{"formula": "tetragonal Os2Al3", "sg": "I4/mmm, No. 139", "case": "freestanding 1.32 nm (110) film, 6-layer slab", "xc": "RPBE on rescaled r2SCAN geometries", "remark": "this method missed its lab check on elements' work functions", "work function [eV]": 4.70}
{"formula": "cubic tantalum metal", "sg": "Im-3m, No. 229", "case": "kink in a step parallel to the [1-11] direction on the (110) facet, vicinal model: unreconstructed (13 11 -4), interkink distance = 9.5 Å, terrace width = 9.6 Å, Ta site average for coordination 10 within 3.41 Å", "xc": "PBEsol", "outward displacement from the bulk site (normal to the vicinal surface) [Å]": -0.09, "mean change in its bond lengths from the bulk [%]": -1.4, "centre of its occupied d states (relative to the Fermi level) [eV]": -1.57}
{"formula": "hexagonal Ti2AlC", "sg": "P63/mmc, No. 194", "case": "MAX phase, [2-1-10] uniaxial tension, transverse stresses relaxed", "xc": "r2SCAN", "true tensile stress (at 15% tensile strain) [GPa]": 29.9, "true tensile stress (at 17.5% tensile strain) [GPa]": 32.3, "true tensile stress (at 20% tensile strain) [GPa]": 33.6, "true tensile stress (at 21.2% tensile strain) [GPa]": 33.4, "true tensile stress (at 22.5% tensile strain) [GPa]": 30.0}
{"formula": "the reaction RhCl3* → RhCl2* + Cl* on Rh(111) precovered with 9.9 CO per nm²", "case": "1.01 nm² cell", "xc": "harmonic transition-state theory on optB88-vdW//rev-vdW-DF2", "remark": "the same calculation in rev-vdW-DF2 missed its lab check on clean surfaces' barriers; may be too fast, as any rise to the separated fragments isn't counted", "log10 of the forward rate constant in s⁻¹ (200 °C)": 9.5, "log10 of the forward rate constant in s⁻¹ (300 °C)": 10.2, "log10 of the forward rate constant in s⁻¹ (400 °C)": 10.7, "log10 of the reaction probability per collision from the gas (300 °C, if the layer doesn't block it)": 0.0}
{"formula": "gas-phase reaction Ru(Me-amd)3 + H2O → Ru(OH)(Me-amd)2 + HMe-amd", "case": "Me-amd: N,N'-dimethylacetamidinato", "xc": "ωB97M-V//PBE0-D3(BJ)", "remark": "not checked against measurements", "Gibbs energy of reaction at 500 K and 1 bar [kJ/mol]": 63, "Gibbs energy of reaction at 700 K and 1 bar [kJ/mol]": 47}
{"formula": "α-gallium(III) nitride", "case": "substitutional Ca impurity at the Ga site, charge 0, spin 1/2, about Cs symmetry, nucleus: Ga with 4 N at 1.93 to 1.96 Å, 1.96 Å from the atom with the most spin, mean of 2 alike", "xc": "DD-PBE0 on HSE06 geometries", "quadrupole coupling eQVzz/h of ⁶⁹Ga [MHz]": 20.4, "net spin on the atom (in its Voronoi cell) [electrons]": -0.007}
{"formula": "hafnon (hafnium orthosilicate)", "case": "substitutional Ba impurity at the Si site", "xc": "G0W0@r2SCAN + r2SCAN relaxation energies", "remark": "the host's gap may be too narrow; the carriers probably lie mostly on the host's atoms; not converged with the cell's size; not checked against measurements", "transition level above valence band (+1/0) [eV]": 1.63}
{"formula": "Ni at the Σ11 (113)[1-10] symmetric tilt grain boundary in bcc Mo", "case": "most stable site, one solute atom per 0.99 nm²", "xc": "r2SCAN", "shortest Ni-Mo distance from the solute [Å]": 2.43, "Bader charge of the Ni solute [e]": -0.75, "Voronoi volume of the Ni solute [Å³]": 13.9}
{"formula": "bilayer of CdI2-prototype CaBr2 with antiparallel layers sliding from the AbC AcB to the AbC BaC stacking", "case": "stacking notation starts at the bottom, capitals mark anions", "xc": "rev-vdW-DF2", "remark": "not checked against measurements; sensitive to the choice of valence shells", "energy of a shear domain wall (Frenkel-Kontorova model) [eV/nm]": 0.383, "energy of a tensile domain wall (Frenkel-Kontorova model) [eV/nm]": 0.601, "width of a tensile domain wall (Frenkel-Kontorova model) [nm]": 4.77}
{"formula": "rutile stannic oxide", "sg": "P42/mnm, No. 136", "case": "substitutional Ni impurity at the Sn site, q = +1, S = 1/2, approximately C_2v symmetry", "xc": "HSE06", "net spin on all the Ni atoms [electrons]": -0.02, "net spin on all the O atoms [electrons]": 1.04, "net spin on all the Sn atoms [electrons]": -0.01}
{"formula": "elementary step Co(CO)3(NO)* → Co(CO)3* + NO* on CoSi(100) (Co/Si termination) precovered with 5.1 CH3 per nm²", "case": "cell cross-section 1.17 nm^2", "xc": "rev-vdW-DF2", "remark": "the barrier may be too high, as the path starts above the reactants' lowest state; the saddle has no imaginary mode on a rigid slab; the surface itself rearranges; the layer rearranges into a higher form than its reference, and a lower one may exist; further bonds break past the saddle", "Co-N distance in the transition state (breaking bond) [Å]": 2.03, "net Bader charge on the adsorbate in the transition state [e]": -1.92, "zero-point correction to the forward barrier [eV]": -0.03}
{"formula": "homogeneous gas reaction in which Al(C2H5)2F and Zn(C2H5)2 swap ligands to yield Al(C2H5)3 and Zn(C2H5)F", "xc": "CCSD(T)//ωB97X-D3(BJ)", "remark": "not checked against measurements", "reaction enthalpy at 298 K [kJ/mol]": 97.1}
{"formula": "a-GaZnO (Ga:Zn = 1:2)", "case": "O atom (bonded to 4 Zn; to 3 Zn without the defect; 3.15 Å from the defect) at an O vacancy holding one H (charge +1; as H on metal; the missing O was bonded to 2 Ga and 1 Zn; nearest metals Ga at 2.1 Å, Zn at 2.3 Å, Ga at 2.4 Å, Ga at 3.0 Å and Zn at 3.2 Å)", "xc": "LAK on r2SCAN geometries", "remark": "such values missed their lab check; a learned potential made the glass; includes a lasting rearrangement of the glass", "quadrupole coupling C_Q of ¹⁷O [MHz]": 1.58}
{"formula": "reconstructed clean monoclinic HfO2(001) after replacing O with S at a density of 11.4 per nm²", "case": "recoil ejection of HfS from the surface, Hf at z_top − 1.36 Å (z_top = highest atom), HfS kicked as one unit along the outward normal with its shared ligands, bonded to the surface via 2 Hf-O, 4 Hf-S and 2 S-Hf, A = 1.06 nm², T = 0 K, 19.54 eV recoil, single trajectory", "xc": "r2SCAN molecular dynamics", "magnetic moment within the HfS's atomic spheres (at 106.32 fs) [μB]": 0.00, "magnetic moment within the HfS's atomic spheres (at 127.17 fs) [μB]": 0.00, "magnetic moment within the HfS's atomic spheres (at 151.03 fs) [μB]": 0.49, "magnetic moment within the HfS's atomic spheres (at 178.03 fs) [μB]": 0.49, "magnetic moment within the HfS's atomic spheres (at 211.03 fs) [μB]": 0.58, "magnetic moment within the HfS's atomic spheres (at 253.03 fs) [μB]": 0.24}
{"formula": "theta-aluminum oxide", "case": "defect pair of a substitutional Mg impurity at the Al site and a substitutional Ga impurity at the Al site, charge 0, spin 1/2, on the Al site with 4 O at a mean 1.77 Å and the Al site with 6 O at a mean 1.93 Å, about C1 symmetry, nucleus: O with 3 Al at 1.77 to 1.87 Å, 2.65 Å from the atom with the most spin", "xc": "r2SCAN on HSE06 geometries", "remark": "HSE06, which gave the structure, may spread the hole too far; in a test radical the isotropic part was over 25% off the all-electron value", "isotropic ¹⁷O hyperfine coupling a [MHz]": -10.7, "axial ¹⁷O hyperfine coupling b (A∥ = a + 2b) [MHz]": -10.6}
{"formula": "(2×2) phase of fcc-site O on Ir(111) at 1/4 ML coverage", "case": "S atom (bonded to O and 2 Cl, and to Ir of the surface) of intact adsorbed SOCl2, adsorbate coverage of 0.98 per nm²", "xc": "r2SCAN ΔSCF on r2SCAN+rVV10 geometries", "remark": "at best metastable, as a reacted form is lower", "core-level S 2p3/2 binding energy (from the Fermi level, calibrated to one measured line) [eV]": 165.78}
{"formula": "4H-silicon carbide", "case": "defect pair of a substitutional Sc impurity at the Si site and a substitutional Be impurity at the Si site, 4H polytype, charge -1, on the Si site with 4 C at 1.88 to 1.89 Å, atom: Be with 4 C at 1.77 to 2.08 Å, part of the defect", "xc": "r2SCAN", "remark": "HSE06 may give another structure", "Bader charge of Be (ground state) [e]": 1.63}
{"formula": "orthorhombic hafnium disilicide", "sg": "Cmcm, No. 63", "case": "freestanding 0.55 nm (001) film, 3-layer slab", "xc": "r2SCAN", "remark": "this method missed its lab check on elements' work functions", "work function [eV]": 4.35}
{"formula": "TS for inward diffusion of O at Ru(10-10)", "case": "weakest-bound O_ads of 7 per cell (10.1 atoms nm⁻²), between its minimum-energy sites on the surface and in the first 2.15 Å below, coadsorbates staying on the surface", "xc": "rev-vdW-DF2", "remark": "the saddle leads to a state with another adatom moved", "largest displacement of a host atom (in the cell, from all its O atoms together) [Å]": 1.14, "strain energy of the host lattice (in the cell, from all its O atoms together) [eV]": 3.61}
{"formula": "Fe on Mo's site beside a vacancy of Te in free-standing monolayer 2H-MoTe2", "xc": "r2SCAN+rVV10 with spin–orbit coupling", "remark": "such values missed their lab check", "transition level above valence band (-1/-2) [eV]": 1.39, "transition level below conduction band (-1/-2) [eV]": -0.35, "transition level relative to the vacuum level (-1/-2) [eV]": -3.56}
{"formula": "interstitial O near the interfaces of the Si(001)/SiO2/Hf0.5Zr0.5O2 stack", "case": "1.5 Å into the amorphous SiO2 from interface 2, the first interface of SiO2 with Hf0.5Zr0.5O2, bonded to 1 O + 1 Si at charge 0, bonded to 2 Si at charge -2", "xc": "HSE06", "remark": "one site in one model; one charge is only metastable; the defect moves or rebonds away from this site; its depth differs with its charge; this method missed its lab check; includes rebonding", "mass-weighted displacement ΔQ between the charge states (0/-1) [amu^½ Å]": 6.1}
{"formula": "nitrided SiO2 film on the Si(001) substrate", "case": "added Cl atom (bonded to 1 Si at 2.06 Å; 0.5 Å into the amorphous SiO2 from the interface) at a Si dangling bond (backed by three Si) with added Cl (charge 0; 0.4 Å into the Si from the interface) in a stack", "xc": "HSE06", "remark": "one small model of the interface", "intrinsic-atomic-orbital (IAO) charge of Cl (ground state) [e]": -0.27}
{"formula": "pristine AlN(10-10)", "case": "B atom (bonded to 3 F, and to N of the surface) of intact adsorbed BF3, adsorbate coverage of 1.08 per nm²", "xc": "HSE06 ΔSCF on r2SCAN+rVV10 geometries", "remark": "not checked against measurements; at best metastable, as a reacted form is lower; a bond of the surface opens", "core-level B 1s binding-energy shift (relative to B bonded to 3 F in gaseous BF3) [eV]": -3.79}
{"formula": "non-crystalline In–Ga–Zn oxide with [In]:[Ga]:[Zn] = 1:4:1", "case": "Ga atom (with a share of the trapped electrons; neighbours O at 1.88, 1.92 and 2.06 Å; nearest metal Ga at 2.47 Å; 1.7 Å from the defect) at an O vacancy holding one H (charge -1; as H on metal; the missing O was bonded to 2 Ga and 1 Zn; nearest metals Ga at 1.3 Å, Ga at 1.7 Å, Zn at 2.1 Å, Ga at 3.0 Å and Ga at 3.5 Å)", "xc": "HSE06 ΔSCF on r2SCAN geometries", "remark": "not checked against measurements; a learned potential made the glass; metals trap two of the electrons, and in HSE06 such forms are almost never as stable as charge +1; without the cell's charged background, about 0.2 eV higher per unit of positive charge", "core-level Ga 2p binding-energy shift (relative to its element's mean in the defect-free film) [eV]": -0.64}
{"formula": "breaking of the germanium–silicon bond of Ge(SiH3)3-SiH3, a cluster mimicking SiGe, by the F⁻ anion with the NH4⁺ cation in water", "case": "adduct-free direct pathway, 1 M etchant as a preformed complex, 3 added explicit waters", "xc": "LC-ωPBE-D3(BJ)/SMD//B3LYP-D4", "remark": "this method missed its lab check; a lower path may exist; ωB97M-V's barriers for Ge and SiGe are far above those from measured etch rates", "Gibbs energy barrier at 25 °C (largest rise from the reactants or any minimum reached first) [kJ/mol]": 210.7, "log10 of the Eyring rate per bond in s⁻¹ (25 °C, 1 mol/L of preassociated etchant)": -24.1}
{"formula": "a-GaZnO (Ga:Zn = 1:5)", "case": "O atom (neighbours Ga at 1.81 Å (which has 3 O), Zn at 1.93 Å (4 O), Zn at 1.98 Å (4 O); 2.87 Å from the defect) at an O vacancy holding one H (charge +1; as H on metal; the missing O was bonded to 1 Ga and 3 Zn; nearest metals Zn at 1.9 Å, Ga at 2.0 Å, Zn at 2.0 Å, Zn at 2.4 Å and Zn at 3.1 Å)", "xc": "HSE06 on r2SCAN geometries", "remark": "such values missed their lab check; a learned potential made the glass", "quadrupole coupling C_Q of ¹⁷O [MHz]": 5.31, "field-gradient asymmetry η": 0.10}
{"formula": "cubic trimolybdenum silicide", "sg": "Pm-3n, No. 223", "case": "interstitial Cl, additional low-energy Cl_i geometry, neighbours Si ×1 and Mo ×3, nearest pristine-lattice Si site at 1.39 Å", "xc": "r2SCAN", "Bader charge of Cl [e]": -1.14, "Bader volume of Cl [Å³]": 13.5}
{"formula": "monoclinic IGZO", "sg": "P2/m, No. 10", "case": "defect pair of a substitutional Li impurity at the Zn site and a substitutional Al impurity at the Zn site, Ga and Zn ordered in rows, charge +1, spin 1/2, about C1 symmetry, nucleus: Al with 5 O at 1.80 to 2.09 Å, part of the defect, 4.14 Å from the atom with the most spin", "xc": "r2SCAN on HSE06 geometries", "remark": "the isotropic part lacks core polarization", "isotropic ²⁷Al hyperfine coupling a [MHz]": -0.76, "axial ²⁷Al hyperfine coupling b (A∥ = a + 2b) [MHz]": 0.23}
{"formula": "thermal Co(EtCp)2 + H2O2 ALD process for Co on the Co(0001) surface", "case": "doses: 10 Pa for 2 s then 100 Pa for 10 s, with 5 s purges", "xc": "a mean-field microkinetic model on optB88-vdW//rev-vdW-DF2 (worse than guessing on published processes)", "remark": "this model missed its lab check; the model has no sink for the precursor's carbon, so any that stays limits growth; saturation is unsure, as dense layers rebuild the surface; self-limited growth", "net Co growth per cycle (300 °C) [atoms/nm²]": 1.3, "net Co growth per cycle (400 °C) [atoms/nm²]": 1.3}
{"formula": "H-Si(110) surface with each top Si atom singly terminated", "case": "etch step (*Si)(*SiH)2Si• + C2F6(g) → (*Si)(*SiH)2SiF + CF3(CF2)(g) (the dangling bond taking F from C2F6), supercell cross-section 1.25 nm²", "xc": "transition-state theory on HSE06-D3(BJ)//r2SCAN+rVV10 with a ωB97M-V cluster correction", "remark": "r2SCAN+rVV10 missed its lab check on barriers; semilocal DFT tends to lower or remove radicals' barriers", "log10 of the rate of crossing the barrier in s⁻¹ (from the gas at 1 Torr, per free site, 25 °C)": -20.0, "log10 of the rate of crossing the barrier in s⁻¹ (from the gas at 1 Torr, per free site, 250 °C)": -10.4, "log10 of the rate of crossing the barrier in s⁻¹ (from the gas at 1 Torr, per free site, 600 °C)": -5.1, "log10 of the rate constant of crossing the barrier in s⁻¹ (from the adsorbed state, 25 °C)": -10.8, "log10 of the rate constant of crossing the barrier in s⁻¹ (from the adsorbed state, 250 °C)": -0.6}
{"formula": "Al(N(CH3)2)3* on Al-terminated NiAl(100)", "xc": "rev-vdW-DF2", "zero-point energy change on adsorption [eV]": 0.03, "work function change on adsorption (one adsorbate per 1.49 nm²) [eV]": -0.54, "highest harmonic wavenumber of the adsorbate [cm-1]": 2985}
{"formula": "amorphous In-Ga oxide (In:Ga = 2:1)", "case": "O atom (bonded to 4 In at 2.11 to 2.52 Å), defect-free, quenched sample 3", "xc": "HSE06 on r2SCAN geometries", "remark": "such values missed their lab check; a learned potential made the glass", "quadrupole coupling C_Q of ¹⁷O [MHz]": -3.86}